Calculated properties

| Crystal | Space group | Method | Result |
|---|---|---|---|
| InAsO3 | R3m | r2SCAN meta-GGA | average on-site IFC (In) 258 N/m; average on-site IFC (As) 385 N/m; average on-site IFC (O) 219 N/m |
| InAlN2 | Pna21 | r2SCAN meta-GGA | average on-site IFC (In) 247 N/m; average on-site IFC (Al) 331 N/m; average on-site IFC (N) 282 N/m |